DFT results

At the HSE06 on r2SCAN+rVV10 geometries level, polar orthorhombic (Pca21) Hf0.5Zr0.5O2 with Sc on 6.25% of the cation sites and F on 3.12% of the anion sites (stress-free, one quasi-random Hf15Zr15Sc2O62F2 cell, uniform polarization reversal with oxygen crossing the cation planes, through Pbcm) shows a calculated electronic band gap (at the transition state) of 5.7 eV. At the scalar-relativistic MP2 level, a free pair of neutral beryllium and chlorine atoms (lowest electronic state found, relative to the separate atoms) (remark: not checked against measurements) shows an interatomic potential at 0.3 Å of 770.0 eV, an interatomic potential at 0.35 Å of 541.2 eV, an interatomic potential at 0.4 Å of 388.2 eV, an interatomic potential at 0.45 Å of 284.5 eV, an interatomic potential at 0.5 Å of 213.5 eV and an interatomic potential at 0.6 Å of 129.1 eV.